Computed values

Calculations on As(N) in aluminium nitride (AlN) (charge 0, atom: Al with 3 N at 1.87 to 1.88 Å and 1 As at 2.23 Å, 2.2 Å from the defect) with r²SCAN ΔSCF (remark: such values missed their lab check, which had only other elements) yield an Al 2p binding energy shift with respect to the pristine bulk of -0.51 eV, an initial-state Al 2p binding-energy shift with respect to the pristine crystal of -0.24 eV and a screening contribution to the Al 2p binding-energy shift with respect to the pristine crystal of -0.27 eV.